## Y2TiNiCu2Al3 (Amm2)
r2SCAN results
formation enthalpy: -0.46 eV atom⁻¹

## monoclinic PbSnMg₂S₂Se₂ (Cm)
r2SCAN results
computed band gap E_g: 1.31 eV

## rhombohedral SnGeTe₃ (R3̄)
rVV10 results
formation enthalpy: -0.04 eV atom⁻¹

## hexagonal GaRuY (P6̄2m)
PBEsol results
average volume per atom: 18.0 A^3/atom

## tetragonal La₂Mg₃Ba (P4/mmm)
PBEsol results
density of states N(E) averaged over approximately E_F ± 0.2 eV: 0.926 states/eV per atom

## cubic CuCoRhTa (F4̄3m)
WC results
formation enthalpy: -0.25 eV atom⁻¹

## TiSHBr (R3m)
HSE06+D3 results
maximum zone-centre phonon frequency ω_max of the modelled cell: 1281 cm-1

## tetragonal Ru₃NbTaW (P4mm)
vdW-DF-C09 results
remark: doubtful: it includes the strain energy of another functional's geometry
formation enthalpy: -0.09 eV atom⁻¹

## ZrVI6 (P-31m), at 8 GPa
PBEsol0 results
remark: not the ground state
maximum local spin moment: 2.616 μ_B

## orthorhombic Cd₃PbSSe₃ (Pmm2)
PET-OMat-S (machine-learned potential) results
average volume per atom: 31.3 A^3/atom

## rhombohedral NbTi₃C₂ (R3̄m)
HSEsol+SOC results
average volume per atom: 13.0 A^3/atom

## hexagonal NiIr₃ (P6̄m2)
r2SCAN results
average volume per atom: 13.5 A^3/atom